Al2InScO6 in P2_1/m, #11, (100) surface by r2SCAN => ionization potential 6.93 eV
Be27PoS26 in R3m, #160, (11-20) surface by r2SCAN => ionization potential 5.08 eV
RbNbO3 in Pm-3m, (211) surface by r2SCAN+rVV10 => ionization potential 6.16 eV
tin dioxide (SnO2) in Pbca, #61, (210) surface by r2SCAN => ionization potential 7.56 eV; vs expt.: SnO2 (P42/mnm): ionisation energy 7.9 eV